Simulation summary

B2 ruthenium aluminide (Pm-3m) / DFT-PBE (remark: doubtful: it includes the strain energy of another functional's geometry) / formation energy: -0.62 eV/atom [experiment: formation enthalpy -120 kJ/mol]
1T-titanium diselenide / DFT (LDA) (remark: doubtful: it includes the strain energy of another functional's geometry) / formation energy: -1.15 eV/atom
VSn4S10 (C2/m), sheet, 1 ML / DFT (LDA) (remark: doubtful: it includes the strain energy of another functional's geometry) / formation energy: -0.53 eV/atom
In3GaAlP5 (Imm2) / DFT-r2SCAN (remark: doubtful: it includes the strain energy of another functional's geometry) / formation energy: -0.45 eV/atom
TaNbN2 (Pmm2) / PET-MAD-S 1.6 (machine-learned potential) / formation energy: -1.37 eV/atom
Ir4Al3Ga (Im-3m) / r2SCAN+rVV10 / formation energy: -0.90 eV/atom
Li3PSe3S (Cm) / PBE+D3(BJ) (remark: doubtful: it includes the strain energy of another functional's geometry) / formation energy: -0.82 eV/atom
Li3AlGa2O6 (C2/m) / DFT-PBE / formation energy: -2.19 eV/atom
scandium tantalate (ScTaO4) (I-4m2) / DFT-r2SCAN / formation energy: -3.48 eV/atom
InGaSc3AlN6 (Cm) / PET-OMat-S (machine-learned potential) / formation energy: -1.12 eV/atom
MgCd4O5 (Cm) / SevenNet-0 (machine-learned potential) / formation energy: -1.35 eV/atom
cubic cesium tin(IV) bromide / DFT-PBEsol / formation energy: -1.41 eV/atom
ScIn2AlO6 (Cm) / MACE-MPA-0 (machine-learned potential) / formation energy: -2.45 eV/atom
Ti2NbN3 (Immm) / PET-OMat-S (machine-learned potential) / formation energy: -1.50 eV/atom
Hf4Zr2Se11S, sheet / DFT-r2SCAN (remark: doubtful: it includes the strain energy of another functional's geometry) / formation energy: -1.57 eV/atom
InAlP2 (Pmc2_1) / PET-OMat-S+D3(BJ) (machine-learned potential) / formation energy: -0.38 eV/atom
anatase-type iridium dioxide / DFT-r2SCAN / formation energy: -0.63 eV/atom [experiment: IrO2 (tetragonal, P42/mnm): formation enthalpy -249.4 kJ/mol (298 K)]
Li2AgIn2 (R3m) / PET-MAD-S 1.6 (machine-learned potential) / formation energy: -0.28 eV/atom
LiSbTe2 (P-3m1) / DFT-r2SCAN (remark: doubtful: it includes the strain energy of another functional's geometry) / formation energy: -0.50 eV/atom
HfZrNbN3 (Imm2) / DFT-PBE / formation energy: -1.53 eV/atom
Pb3Se2Te (I4/mmm) / PET-OMat-S (machine-learned potential) / formation energy: -0.50 eV/atom
IrCoSi4 (R-3m) / MACE-MPA-0 (machine-learned potential) / formation energy: -0.48 eV/atom
Fe5CoPt2Ni2 (Pmm2) / PET-OMat-S (machine-learned potential) / formation energy: -0.09 eV/atom
silver copper sulfide (AgCuS) (Cmcm) / PET-OMAD-S+D3(BJ) (machine-learned potential) / formation energy: -0.10 eV/atom
GeSiO4 (P2_1/c) / PBE+D3 (remark: doubtful: it includes the strain energy of another functional's geometry) / formation energy: -2.17 eV/atom
TiSe2O6 (P2_1/c) / SevenNet-0 (machine-learned potential) / formation energy: -1.57 eV/atom
Ga3AsSb2 (Imm2) / WC (remark: doubtful: it includes the strain energy of another functional's geometry) / formation energy: -0.18 eV/atom
Zn2SSe (Cm) / PET-OMAD-S (machine-learned potential) / formation energy: -0.74 eV/atom
sodium bismuth sulfide (NaBiS2) (I4_1/amd) / DFT-PBE / formation energy: -0.72 eV/atom
YAl4GaN6 (C2) / DFT-r2SCAN / formation energy: -1.17 eV/atom
BaCaMg2Zn2 (Amm2) / WC (remark: doubtful: it includes the strain energy of another functional's geometry) / formation energy: -0.12 eV/atom
Al6P2As3Sb (Cm) / DFT-PBEsol / formation energy: -0.40 eV/atom